Computed values

α-cristobalite SiO$_{2}$(101) bearing 4.9 single silanols per nm² plus 2.5 added HCl per nm², one impact of a neutral 50 eV Ar atom, incident along the normal, on a line that passes 1.64 Å from O 0.3 Å below the top and 1.97 Å from H at the top, slab at 0 K; PBEsol on r2SCAN geometries (remark: not checked against measurements; a longer run might end differently; one trajectory, not a mean); net reaction energy of the Ar impact, relaxed slab with Ar and all ejecta at rest, against the untouched slab and free projectile: 10.63 eV
Si(100)-(2×1), with one Br on each dimer atom, one impact of a neutral 25 eV Br atom, incident along the normal, aimed at a point 0.1 Å from the highest Si atom, on a line that passes 0.77 Å from Br 2.1 Å above the top and 0.10 Å from Si at the top, slab at 0 K; RPBE on r2SCAN geometries (remark: not checked against measurements; one trajectory, not a mean); net reaction energy of the Br impact, relaxed slab with Br and all ejecta at rest, against the untouched slab and free projectile: 4.84 eV
(0001) surface of β-Si$_{3}$N$_{4}$ bearing 6.0 F and 6.0 NH per nm², one impact of a neutral 50 eV Ar atom, incident along the normal, on a line that passes 0.15 Å from H 0.7 Å above the top and 0.52 Å from N 0.2 Å below the top, slab at 0 K; DFT-r2SCAN (remark: not checked against measurements; one trajectory, not a mean); reaction energy for initial slab + free projectile → relaxed slab + outgoing species at rest: 4.95 eV
unsupported ML h-BN, one impact of a neutral 50 eV Ar atom, incident along the normal, aimed at a point 0.1 Å from the highest B atom, on a line that passes 0.10 Å from B at the top and 1.38 Å from N at the top, slab at 0 K; RPBE on r2SCAN geometries (remark: not checked against measurements; one trajectory, not a mean); reaction energy for initial slab + free projectile → relaxed slab + outgoing species at rest: 15.57 eV